Compound & Space group & Case & Functional & Shear stress based on instantaneous area at a shear strain γ of 21% [GPa] & Shear stress based on instantaneous area at a shear strain γ of 22.8% [GPa] & Shear stress based on instantaneous area at a shear strain γ of 24.5% [GPa] \\
\hline
Ti$_{2}$AlC & #194 & MAX phase, shear on the (10$\bar{1}$0) plane in the [$\bar{1}$2$\bar{1}$0] direction, all other stress components relaxed & r2SCAN & 19.8 & 19.2 & 17.7 \\